Calculated properties

1. m-HfO2, Mo interstitial (Mo_{i}), charge +2, spin 1, about Ci symmetry, nucleus: Hf with 7 O at 2.05 to 2.30 Å and 1 Mo at 2.56 Å, 2.56 Å from the atom with the most spin, mean of 2 alike: HSE06 (remark: hardly checked against measurements for such a metal; the ground state is unsure; the isotropic part lacks core polarization) smallest-magnitude principal value of the ¹⁷⁷Hf hyperfine tensor -2.97 MHz, ¹⁷⁷Hf HFC principal value Aii (second largest in magnitude) -3.06 MHz, principal component of A(¹⁷⁷Hf) with the largest absolute value -3.51 MHz